Calculated properties

RhSiTe (P2_1/c, no. 14), gap: own, wavelength: 2000, thickness: 500 by DFT (r2SCAN) -> calculated blueshift of the optical absorption onset from the electronic band gap 0.31 eV, calculated EP at the smallest direct gap 1.74 eV, refractive index n (λ = 2000 nm) 4.31, Δn(2000 nm) 0.522
Cd5OS4 (I-4m2), (118) surface by DFT (r2SCAN) -> surface formation energy 0.6 J/m2